Crystal	Symmetry	Case	Functional	Remark	Result
Ti2TaW3N6	Pmm2	neutral vacant N site (next to 2 Ti and 4 W), cell size N_atoms = 24	HSE06	-	DOS within ~0.4 eV of EF 0.147 states/eV per atom
Ba2MgZn3Si4	P-4m2	K substituting for Ba, 1 in 8	HSE06	doubtful	DOS within ~0.4 eV of EF 0.205 states/eV per atom
Sc4Co15NiAl4	R3m	-	optPBE-vdW	-	DOS within ~0.4 eV of EF 1.215 states/eV per atom; spin polarization near the Fermi level -42.62 %; maximum local spin moment 1.005 μ_B
TiNiC	P-62m	neutral Ni vacancy, 27-atom cell	r2SCAN	doubtful: the average over energy may be far from the value at the Fermi level itself, and can even change the other way	DOS within ~0.4 eV of EF 0.453 states/eV per atom
La3PdAl3Si2	P31m	neutral Al-on-Si antisite, 27-atom cell	r2SCAN	-	DOS within ~0.4 eV of EF 0.460 states/eV per atom
L12 TiPd3	-	-	LDA	doubtful: the average over energy may be far from the value at the Fermi level itself, and can even change the other way	DOS within ~0.4 eV of EF 0.919 states/eV per atom
RhZn7	Fm-3m	neutral Zn-on-Rh antisite defect, cell size N_atoms = 32	OFR2	-	DOS within ~0.4 eV of EF 0.281 states/eV per atom
TaVMn	Imma	-	LDA (VWN)	doubtful: the cells may be in different spin or electronic states, so their differences needn't come from the stated change	DOS within ~0.4 eV of EF 1.092 states/eV per atom
Ti2RhNiSb2	R3m	neutral vacant Ni site, cell size N_atoms = 24	WC	-	DOS within ~0.4 eV of EF 0.625 states/eV per atom
Nb2Se3	-	Sb substituting for Nb (site 1 of 2) in a sheet, substituted fraction x = 1/14	HSE06	doubtful: the average over energy may be far from the value at the Fermi level itself, and can even change the other way	DOS within ~0.4 eV of EF 0.194 states/eV per atom
LaIr2B2N	I4/mmm	Pb substituting for Ir, substituted fraction x = 1/10	PBEsol	-	DOS within ~0.4 eV of EF 0.312 states/eV per atom
Sc2PBi	P63/mmc	Sb substituting for Bi, substituted fraction x = 1/8	vdW-DF2	-	DOS within ~0.4 eV of EF 0.467 states/eV per atom
RbCoO6I	P312	neutral H interstitial defect, cell size N_atoms = 27	r2SCAN	-	DOS within ~0.4 eV of EF 0.216 states/eV per atom; spin polarization near the Fermi level -36.64 %; total spin moment per cell 2 μ_B; maximum local spin moment 0.776 μ_B
La3Ag2Al7	R-3m	Pb substituting for Ag, 1 in 8	rMS-RPBEl	-	DOS within ~0.4 eV of EF 0.379 states/eV per atom
TiPd4Al3	R-3m	Ge substituting for Al (site 1 of 2), substituted fraction x = 1/12	mBEEF	-	DOS within ~0.4 eV of EF 0.469 states/eV per atom
Ba2Al	P-62m	Sn substituting for Al (3-fold site), 11.1% Sn doping	PBEsol	-	DOS within ~0.4 eV of EF 1.120 states/eV per atom
Pt3Ni5GeSi3	Pm	neutral vacant Pt site (10-fold site), cell size N_atoms = 24	r2SCAN	-	DOS within ~0.4 eV of EF 0.254 states/eV per atom
Y3Ag3Ga8	C2/m	Lu substituting for Y (17-fold site), substituted fraction x = 1/6	rMS-RPBEl	-	DOS within ~0.4 eV of EF 0.279 states/eV per atom
Mg2RhAl3	R-3m	Ir substituting for Rh, 25% Ir doping	BEEF-vdW	-	DOS within ~0.4 eV of EF 0.363 states/eV per atom
Co3ZnGa2	P4/mmm	Al substituting for Co (next to 8 Ga), 1 in 12	HSE06	-	DOS within ~0.4 eV of EF 0.241 states/eV per atom; spin polarization near the Fermi level -5.95 %; total spin moment per cell 12.09 μ_B; maximum local spin moment 1.389 μ_B
Nb3V2CN4	P3m1	-	r2SCAN+SOC	-	DOS within ~0.4 eV of EF 0.380 states/eV per atom
W3VS6Se2	Imm2	neutral S-on-Se antisite, 24-atom cell	r2SCAN	-	DOS within ~0.4 eV of EF 0.284 states/eV per atom
MnNiN2	I-42d	Zn substituting for Ni, substituted fraction x = 1/8	HSE06	-	DOS within ~0.4 eV of EF 0.478 states/eV per atom
La3AuGa3Ge2	P31m	Hg substituting for Au, substituted fraction x = 1/6	PBEsol	-	DOS within ~0.4 eV of EF 0.475 states/eV per atom